Task: estimate the r2SCAN result for a sheet of AlGa5Se6 (-0.75% biaxial strain in its plane) (remark: doubtful).
Answer: VBM depth below vacuum 6.07 eV